Simulation summary

DD-r2SCAN run on alpha-Al2O3, F_O–Ca_Al complex, ground-state structure at each charge state q (remark: not checked against measurements) finished: lowest principal elastic dipole moment at charge -2 and EF = Ev (positive sign: defect expands the lattice) = 10.0 eV, P2 (principal elastic dipole components ordered P1 ≤ P2 ≤ P3, positive = expansive), q = -2, EF = E_VBM = 38.8 eV, largest principal elastic dipole component, q = -2, Fermi level referenced to and set at the VBM (positive sign for lattice dilation) = 44.3 eV
HSE run on HfSiO4 [I41/amd, No. 141], La_Hf–B_Si complex, ground-state structure at each charge state q (remark: the pair may not be bound; not checked against measurements) finished: lowest principal elastic dipole moment at charge -2 and EF = Ev (positive sign: defect expands the lattice) = 15.0 eV, P2 (principal elastic dipole components ordered P1 ≤ P2 ≤ P3, positive = expansive), q = -2, EF = E_VBM = 17.5 eV, largest principal elastic dipole component, q = -2, Fermi level referenced to and set at the VBM (positive sign for lattice dilation) = 17.8 eV
DD-r2SCAN run on wurtzite AlN [P63mc], Be on Al's site next to Ti on Al's site, in its lowest form at each charge (remark: not checked against measurements) finished: lowest principal elastic dipole moment at charge -1 and EF = Ev (positive sign: defect expands the lattice) = -9.1 eV, P2 (principal elastic dipole components ordered P1 ≤ P2 ≤ P3, positive = expansive), q = -1, EF = E_VBM = 6.2 eV, largest principal elastic dipole component, q = -1, Fermi level referenced to and set at the VBM (positive sign for lattice dilation) = 8.1 eV
r²SCAN run on monoclinic HfO2 [P21/c, No. 14], F_i–Nb_Hf complex, ground-state structure at each charge state q (remark: the supercell may bias an open shell's anisotropy; not checked against measurements) finished: lowest principal elastic dipole moment at charge +1 and EF = Ev (positive sign: defect expands the lattice) = -8.1 eV, P2 (principal elastic dipole components ordered P1 ≤ P2 ≤ P3, positive = expansive), q = +1, EF = E_VBM = -3.2 eV, largest principal elastic dipole component, q = +1, Fermi level referenced to and set at the VBM (positive sign for lattice dilation) = 3.0 eV
HSE run on diamond cubic Si, Au_Si–Al_Si complex, ground-state structure at each charge state q finished: lowest principal elastic dipole moment at charge +1 and EF = Ev (positive sign: defect expands the lattice) = 0.3 eV, P2 (principal elastic dipole components ordered P1 ≤ P2 ≤ P3, positive = expansive), q = +1, EF = E_VBM = 3.1 eV, largest principal elastic dipole component, q = +1, Fermi level referenced to and set at the VBM (positive sign for lattice dilation) = 11.1 eV
r²SCAN run on monoclinic ZrO2 [P21/c, No. 14], Si_Zr–N_O complex, ground-state structure at each charge state q (remark: not checked against measurements) finished: lowest principal elastic dipole moment at charge +3 and EF = Ev (positive sign: defect expands the lattice) = -8.1 eV, P2 (principal elastic dipole components ordered P1 ≤ P2 ≤ P3, positive = expansive), q = +3, EF = E_VBM = -0.8 eV, largest principal elastic dipole component, q = +3, Fermi level referenced to and set at the VBM (positive sign for lattice dilation) = 0.8 eV
r²SCAN run on MgO [Fm-3m], Ga on Mg's site next to interstitial H, in its lowest form at each charge (remark: not checked against measurements) finished: lowest principal elastic dipole moment at charge -2 and EF = Ev (positive sign: defect expands the lattice) = 26.5 eV, P2 (principal elastic dipole components ordered P1 ≤ P2 ≤ P3, positive = expansive), q = -2, EF = E_VBM = 26.8 eV, largest principal elastic dipole component, q = -2, Fermi level referenced to and set at the VBM (positive sign for lattice dilation) = 26.8 eV
DD-r2SCAN run on ordered Hf0.5Zr0.5O2 [Pc, No. 7], Ti_Hf–N_O complex, alloy with ordered site occupancies, energetically preferred defect structure taken separately for each charge (remark: not checked against measurements) finished: lowest principal elastic dipole moment at charge +3 and EF = Ev (positive sign: defect expands the lattice) = -4.6 eV, P2 (principal elastic dipole components ordered P1 ≤ P2 ≤ P3, positive = expansive), q = +3, EF = E_VBM = -0.2 eV, largest principal elastic dipole component, q = +3, Fermi level referenced to and set at the VBM (positive sign for lattice dilation) = 8.4 eV
HSE run on A-La2O3, Hf_La–F_O complex, ground-state structure at each charge state q (remark: the supercell may bias an open shell's anisotropy; not checked against measurements) finished: lowest principal elastic dipole moment at charge -1 and EF = Ev (positive sign: defect expands the lattice) = -0.7 eV, P2 (principal elastic dipole components ordered P1 ≤ P2 ≤ P3, positive = expansive), q = -1, EF = E_VBM = 3.4 eV, largest principal elastic dipole component, q = -1, Fermi level referenced to and set at the VBM (positive sign for lattice dilation) = 7.8 eV